Computed values

- GaTi4C2Se(11-20) (#187), 7.8-Å-thick slab: r2SCAN+D3(BJ)-ATM surface energy 2.4 J/m2